At the binary-encounter-Bethe (BEB) theory on G0W0 levels//ωB97X-D3(BJ) level, gaseous GeMe3(OMe) (name: methoxytrimethylgermane) (remark: this method missed its lab check) shows a peak value of the total electron ionisation cross-section Q_ion of 18.0 Å².
According to r2SCAN+rVV10//rev-vdW-DF2, the reaction MoO2(acac)2* → MoO2(CH3C(O)CHC(CH2)O)(acac)* + H* on Mo(321) precovered with 1.2 acac per nm² (1.67 nm² cell, acac: acetylacetonate) (remark: the same calculation in rev-vdW-DF2 missed its lab check on clean surfaces' barriers; the clean surface was searched harder than the layer; it binds differently on the clean surface) has a difference in gas-referenced transition-state energy between the covered and clean surfaces (covered − clean) of 1.54 eV.
According to HSE06 hybrid DFT, Zr on Al's site in wurtzite AlN in P63mc (charge -1, spin 1, about C3v symmetry, nucleus: Zr with 5 N at 2.14 to 2.66 Å, part of the defect and with the most spin) (remark: hardly checked against measurements for such a metal; much of the isotropic part may be the PAW potential's error; the isotropic part is numerically unsure by about 3 MHz; the orbital term is left out, and may be large; the isotropic part lacks core polarization) has a smallest-magnitude principal value of the ⁹¹Zr hyperfine tensor of 61.8 MHz, a ⁹¹Zr principal hyperfine coupling constant of intermediate magnitude of 81.9 MHz and a ⁹¹Zr hyperfine interaction tensor eigenvalue of greatest magnitude of 81.9 MHz.
At the ωB97M-V/C-PCM//B3LYP-D4 level, water attack on cluster-modeled SiO2 (SiF3-OSiH3) with Si-O bond rupture in aqueous solution (1 further explicit water, in pure water, associative path) (remark: this method missed its lab check; no saddle was found, so a constrained structure stands in for it) shows a first transition-state free energy referenced to the reactants at infinite separation (silicon–oxygen bond formation, 25 °C) of 22.3 kJ mol⁻¹.
According to r2SCAN+rVV10, antipolar orthorhombic (Pbca) HfO2 doped with 6.25 cat.% Y, charge-compensated by oxygen vacancies on 1.56% of the O sites (clamped to the polar phase's (111) plane at 0% biaxial strain, in its own lowest orientation, one quasi-random Hf30Y2O63 cell) has an effective coordination number (ECN) of Y of 6.9, a mean bond length at Y sites of 2.284 angstrom, an effective coordination number (ECN) of Hf of 6.7, a mean bond length at Hf sites of 2.128 angstrom, an effective coordination number (ECN) of O of 3.4 and a mean bond length at O sites of 2.133 angstrom.
At the r2SCAN on r2SCAN+rVV10 geometries level, the reaction Ge-Se + NH3 → Ge-NH2 + H-Se of one molecule with one Ge-Se bond in non-crystalline GeSe2 (at one 2.4 Å bond picked for a low transition state, with the attacked Ge bonded to 4 Se, and the leaving Se to 2 Ge at an angle of 79° to the bond) (remark: not checked against measurements; a learned potential made the glass) shows an energy of the pre-reaction complex relative to the gas-phase molecule and the bare glass of -0.31 eV.
At the rev-vdW-DF2 + harmonic transition-state theory level, P in-diffusion at Co/Si-terminated CoSi2(110) (1.2 P atoms/nm², from its most stable site on the surface to that up to 2.15 Å deep) (remark: not checked against measurements; the saddle leads to a state with a displaced host atom) shows a log₁₀(k/s⁻¹) at 200 °C of -23.6, a log₁₀(k/s⁻¹) at 300 °C of -17.3 and a log₁₀(k/s⁻¹) at 400 °C of -12.9.
According to r2SCAN-D4/SMD//B3LYP-D4, the aqueous cleavage of the Si-O bond of Si(C(CH3)3)(OH)2-OSiH3 (a cluster model of a low-k film or a silane's monolayer) by HF with H3O⁺ (3 further explicit waters, etchant at 1 mol/L, its parts already together, associative path) (remark: this method missed its lab check; the change with temperature is unreliable) has a per-bond log10 TST rate (rate in s⁻¹) for 1 M preassociated etchant at T = 80 °C of 0.1.